Simulation summary

* c-In2O3, oxygen-site nitrogen (N_O), 1E20 defects/cc, defect charge -1, free-carrier scattering off: r2SCAN + T-matrix and Boltzmann transport (remark: this method missed its lab check on dopants that give free carriers) lattice thermal conductivity at 300 K with defect scattering from the mass difference only 13.4 W/mK
* beta-Ga2O3 (C2/m), Si on O's site, threefold (two tetrahedral Ga neighbors) O site, neutral, Si relaxed off the site, 1e20 defects/cm³, averaged over directions: HSE06 (partly with r2SCAN force constants) + T-matrix and Boltzmann transport (remark: the same calculation in r2SCAN missed its lab check) LTC at 300 K with a 20 nm boundary MFP 4.62 W/mK, LTC at 300 K with a 100 nm boundary MFP 7.02 W/mK, LTC at 300 K with a 1000 nm boundary MFP 10.5 W/mK